First-principles data

CHGNet 0.3.0 (machine-learned potential) gives rhombohedral HfZrO<sub>4</sub> in #166 a volume of 11.1 Å³ per atom. PET-OMat-S (machine-learned potential) predicts that trigonal Cd<sub>4</sub>SSe<sub>2</sub>Te in #156 (biaxially strained by +1.5% in the (0001) plane) has a volume of 31.0 Å³ per atom. r²SCAN+rVV10 gives orthorhombic WMoN<sub>2</sub> in #25 (under uniaxial strain of +0.75% in the [010] direction) a volume of 10.2 Å³ per atom. DFT (PBEsol) gives cubic YAu<sub>2</sub>Tl in #225 a volume of 21.0 Å³ per atom. MACE-MPA-0+D3(BJ) (machine-learned potential) gives monoclinic BiIn<sub>3</sub>SeTe<sub>5</sub> in #8 a volume of 30.2 Å³ per atom. PET-OMat-S (machine-learned potential) gives tetragonal Fe<sub>3</sub>PtNi<sub>2</sub> in #123 a volume of 12.2 Å³ per atom. rev-vdW-DF2 gives cubic Cs<sub>2</sub>AuInBr<sub>6</sub> in #225 a volume of 33.9 Å³ per atom. DFT (PBE) gives TiZrC2 in P4/mmm a volume of 11.7 Å³ per atom.